{"formula": "KVMoO6", "sg": "Pnma", "case": "(001) surface", "xc": "r2SCAN meta-GGA", "surface energy σ [J/m²]": 0.35}
{"formula": "anti-ThCr2Si2-type BiGd2O2(001)", "xc": "r2SCAN meta-GGA", "surface energy σ [J/m²]": 1.03}
{"formula": "orthorhombic Pt2Mo(013)", "sg": "Immm, No. 71", "xc": "r2SCAN meta-GGA", "surface energy σ [J/m²]": 2.42}
{"formula": "rhombohedral Cr2Ba3S6(11-20)", "sg": "R-3c, No. 167", "xc": "r2SCAN meta-GGA", "surface energy σ [J/m²]": 0.60}
{"formula": "cubic VMn2Ge(210)", "sg": "Fm-3m, No. 225", "xc": "r2SCAN+rVV10", "surface energy σ [J/m²]": 1.83}
{"formula": "CaCu5-type Cu5Y(11-20)", "xc": "r2SCAN meta-GGA", "surface energy σ [J/m²]": 1.60}
{"formula": "tetragonal Au4Cu5(110)", "sg": "I4/mmm, No. 139", "xc": "r2SCAN meta-GGA", "surface energy σ [J/m²]": 1.06}
{"formula": "pyrochlore cadmium pyroantimonate(110)", "xc": "r2SCAN meta-GGA", "surface energy σ [J/m²]": 1.65}
{"formula": "Heusler GaTiNi2(110)", "sg": "Fm-3m, No. 225", "case": "spin-restricted", "xc": "r2SCAN meta-GGA", "surface energy σ [J/m²]": 1.86}
{"formula": "monoclinic MoNb2Ti3(012)", "sg": "P21/m, No. 11", "xc": "r2SCAN meta-GGA", "surface energy σ [J/m²]": 2.31}
{"formula": "rhombohedral VSc6O12(21-31)", "sg": "R-3, No. 148", "xc": "r2SCAN meta-GGA", "surface energy σ [J/m²]": 0.78}
{"formula": "orthorhombic Ta2Ba2O7(010)", "sg": "Cmcm, No. 63", "xc": "r2SCAN meta-GGA", "surface energy σ [J/m²]": 0.38}
{"formula": "monoclinic Al4CdO7(31-1)", "sg": "C2/c, No. 15", "xc": "r2SCAN meta-GGA", "surface energy σ [J/m²]": 1.48}
{"formula": "La3O3Se", "sg": "C2/m", "case": "(20-1) surface", "xc": "r2SCAN meta-GGA", "surface energy σ [J/m²]": 0.50}
{"formula": "HgHf4N3", "sg": "P63/mmc", "case": "(10-11) surface", "xc": "r2SCAN meta-GGA", "surface energy σ [J/m²]": 1.98}
{"formula": "cubic GaIn3O6(332)", "sg": "Ia-3, No. 206", "xc": "r2SCAN meta-GGA", "surface energy σ [J/m²]": 1.12}
{"formula": "monoclinic Sn3S4(001)", "sg": "C2/m, No. 12", "xc": "r2SCAN+rVV10", "surface energy σ [J/m²]": 0.22}
{"formula": "Hf3Re", "sg": "Immm", "case": "(001) surface", "xc": "DFT (PBEsol)", "surface energy σ [J/m²]": 2.35}
{"formula": "rhombohedral GaZn3Zr2(10-14)", "sg": "R-3m, No. 166", "xc": "r2SCAN meta-GGA", "surface energy σ [J/m²]": 1.73}
{"formula": "hexagonal Mn3Mg2O8(10-13)", "sg": "P63mc, No. 186", "xc": "r2SCAN+U", "remark": "may be polar", "surface energy σ [J/m²]": 1.45}
{"formula": "In32BP31", "sg": "P-43m", "case": "(110) surface", "xc": "r2SCAN+rVV10", "surface energy σ [J/m²]": 0.82}
{"formula": "monoclinic In9Cu11(001)", "sg": "P2/m, No. 10", "xc": "r2SCAN meta-GGA", "surface energy σ [J/m²]": 0.96}
{"formula": "tetragonal ReTi2B2(201)", "sg": "P4/mbm, No. 127", "xc": "r2SCAN meta-GGA", "surface energy σ [J/m²]": 3.38}
{"formula": "orthorhombic Au2CuSr3(201)", "sg": "Pnma, No. 62", "xc": "r2SCAN+rVV10", "surface energy σ [J/m²]": 0.69}
{"formula": "CsMo3Te3", "sg": "P63/m", "case": "(21-30) surface", "xc": "r2SCAN+rVV10", "surface energy σ [J/m²]": 0.32}
{"formula": "tetragonal barium bismuth tantalate (BaBi2Ta2O9)", "sg": "I4/mmm, No. 139", "case": "(105)-oriented surface", "xc": "r2SCAN meta-GGA", "surface energy σ [J/m²]": 0.89}
{"formula": "orthorhombic MoBiO4(011)", "sg": "Pnna, No. 52", "xc": "r2SCAN meta-GGA", "surface energy σ [J/m²]": 0.52}
{"formula": "ZrCuSi", "sg": "Pnma", "case": "(102) surface", "xc": "r2SCAN meta-GGA", "surface energy σ [J/m²]": 2.04}
{"formula": "monoclinic InCdAgS3(11-1)", "sg": "Cc, No. 9", "xc": "r2SCAN+rVV10", "surface energy σ [J/m²]": 0.60}
{"formula": "tetragonal Sc5Te(001)", "sg": "P4/mmm, No. 123", "xc": "r2SCAN meta-GGA", "surface energy σ [J/m²]": 0.53}
{"formula": "tetragonal Bi2In5Te(301)", "sg": "I4/mcm, No. 140", "xc": "r2SCAN+rVV10", "surface energy σ [J/m²]": 0.46}
{"formula": "triclinic NbBe8Cd15O24(13-1)", "sg": "P1, No. 1", "xc": "r2SCAN meta-GGA", "surface energy σ [J/m²]": 0.75}